Computed values

## alpha-Ga2O3 (R-3c), temperature: 300, bands: hse06, carriers: electrons, doping: 19
strained cells' levels (r²SCAN, without spin-orbit coupling) results
CBM deformation potential E_def: 10.2 eV

## tetragonal Mg5Bi2Sb8 (I4122), temperature: 900, bands: hse06, carriers: electrons, doping: 19
strained cells' levels (r²SCAN, without spin-orbit coupling) results
CBM deformation potential E_def: 2.4 eV

## cubic TiAuIn (F-43m), temperature: 600, bands: hse06, carriers: electrons, doping: 19
strained cells' levels (r²SCAN, without spin-orbit coupling) results
CBM deformation potential E_def: 0.9 eV

## IrSbS3 (Pnma), temperature: 600, bands: hse06, carriers: electrons, doping: 19
strained cells' levels (r²SCAN, without spin-orbit coupling) results
CBM deformation potential E_def: 3.2 eV

## orthorhombic Ga3Te2Se (Cmcm), temperature: 900, bands: hse06, carriers: electrons, doping: 19
strained cells' levels (r²SCAN, without spin-orbit coupling) results
CBM deformation potential E_def: 2.5 eV

## tetragonal Zn2SnSiAs4 (I-4)
strained cells' levels (r²SCAN, without spin-orbit coupling) results
CBM deformation potential E_def: 7.4 eV

## tetragonal Tl2In2Ga2Te9 (P-4), temperature: 600, bands: hse06, carriers: electrons, doping: 19
strained cells' levels (r²SCAN, without spin-orbit coupling) results
CBM deformation potential E_def: 0.8 eV

## orthorhombic Ba2HfTe4 (Pbam), temperature: 900, bands: hse06, carriers: electrons, doping: 19
strained cells' levels (r²SCAN, without spin-orbit coupling) results
CBM deformation potential E_def: 1.9 eV

## cubic TaCu3Po4 (P-43m), temperature: 900, bands: hse06, carriers: electrons, doping: 19
strained cells' levels (r²SCAN, without spin-orbit coupling) results
CBM deformation potential E_def: 2.0 eV

## rhombohedral KSnSb (R-3m), temperature: 300, bands: hse06, carriers: electrons, doping: 19
strained cells' levels (r²SCAN, without spin-orbit coupling) results
CBM deformation potential E_def: 2.4 eV

## wurtzite GaAs (P63mc), temperature: 300, bands: hse06, carriers: electrons, doping: 18
strained cells' levels (r²SCAN, without spin-orbit coupling) results
CBM deformation potential E_def: 8.3 eV

## monoclinic SrPt4As6 (C2/c)
strained cells' levels (r²SCAN, without spin-orbit coupling) results
CBM deformation potential E_def: 1.9 eV

## tetragonal ZnAl2GeSb4 (I-42m), temperature: 600, bands: hse06, carriers: electrons, doping: 19
strained cells' levels (r²SCAN, without spin-orbit coupling) results
CBM deformation potential E_def: 2.3 eV

## PdBr2 (R-3)
strained cells' levels (r²SCAN, without spin-orbit coupling) results
CBM deformation potential E_def: 0.4 eV

## orthorhombic TlBiS4 (Ibca), temperature: 900, bands: hse06, carriers: electrons, doping: 19
strained cells' levels (r²SCAN, without spin-orbit coupling) results
CBM deformation potential E_def: 3.3 eV

## orthorhombic CdSbAs (I212121), temperature: 600, bands: hse06, carriers: electrons, doping: 19
strained cells' levels (r²SCAN, without spin-orbit coupling) results
CBM deformation potential E_def: 3.8 eV

## orthorhombic CsSbTeO6 (Imma), temperature: 300, bands: hse06, carriers: electrons, doping: 19
strained cells' levels (r²SCAN, without spin-orbit coupling) results
CBM deformation potential E_def: 11.4 eV